Q: What does r2SCAN meta-GGA give for Ir5Al6 (space group Immm)?
A: The mean Bader charge (Ir) is -2.64 e and the mean Bader charge (Al) is 2.20 e.

Task: estimate the r2SCAN meta-GGA result for rhombohedral UTh$_3$Sr$_4$N$_8$ (space group No. 166).
Answer: mean Bader charge (Sr) 1.39 e, mean Bader charge (Th) 2.28 e, mean Bader charge (U) 2.29 e and mean Bader charge (N) -1.84 e

Task: estimate the r2SCAN meta-GGA result for orthorhombic Co$_{10}$BaAs$_6$ (space group No. 62).
Answer: mean Bader charge (Ba) 1.36 e, mean Bader charge (Co) 0.14 e and mean Bader charge (As) -0.46 e

Task: estimate the r2SCAN+rVV10 result for orthorhombic TlKCs$_2$As$_2$ (space group No. 72).
Answer: mean Bader charge (Cs) 0.70 e, mean Bader charge (K) 0.72 e, mean Bader charge (Tl) 0.26 e and mean Bader charge (As) -1.19 e

Q: What does r2SCAN meta-GGA give for monoclinic Ga$_3$PdSc$_3$ (space group No. 12)?
A: The mean Bader charge (Sc) is 1.55 e, the mean Bader charge (Pd) is -1.41 e and the mean Bader charge (Ga) is -1.08 e.

Q: What does r2SCAN meta-GGA give for tetragonal IrRuSnO$_6$ (space group No. 102)?
A: The mean Bader charge (Sn) is 2.58 e, the mean Bader charge (Ru) is 1.90 e, the mean Bader charge (Ir) is 1.87 e and the mean Bader charge (O) is -1.06 e.

Q: What does r2SCAN meta-GGA give for Ba2PdGa10 (space group I4/mmm)?
A: The mean Bader charge (Ba) is 1.19 e, the mean Bader charge (Pd) is -0.89 e and the mean Bader charge (Ga) is -0.15 e.

Q: What does r2SCAN meta-GGA give for trigonal Zn$_8$Ca$_3$Sr (space group No. 156)?
A: The mean Bader charge (Sr) is 1.21 e, the mean Bader charge (Ca) is 1.29 e and the mean Bader charge (Zn) is -0.64 e.